Simulation summary

Formula  Symmetry  System  Theory  Result
orthorhombic ordered AlAs0.4Sb0.6  No. 44  -  r2SCAN  formation energy -0.39 eV/atom
tetragonal NaLiRaSnSe4  No. 82  under uniaxial strain of +1.2% in the [001] direction  r2SCAN  energy relative to the unstrained cell 0.385 meV/atom; uniaxial stress, positive in tension 0.334 GPa
orthorhombic Sr2PdPtSn6  No. 38  -  r2SCAN  density 7.505 g/cm³; mean distance to the nearest neighbour 2.824 Å; lattice constant a 6.872 Å; lattice constant b 6.845 Å; lattice constant c 11.19 Å; mean distance from Pd to its 5 nearest neighbours 2.664 Å
SbPO4  Cmcm  -  HSE06  computed band gap 4.97 eV